Computed values

the transition state for anionic OH⁻ cleavage of the Ta-O bond in the Ta₂O₅ model cluster TaO(OH)₂-OTaO(OH)₂, in aqueous solution (2 further explicit waters, etchant at 1 mol/L, hydrolysis; at this point: Ta-O breaks and H transfer) was studied in ωB97M-V/SMD//B3LYP-D4, where its Ta-O Wiberg bond order (bond to the leaving group) equals 0.05, its intrinsic atomic orbital charge on the central Ta equals 1.91 e and its intrinsic atomic orbital charge on the leaving O equals -0.84 e.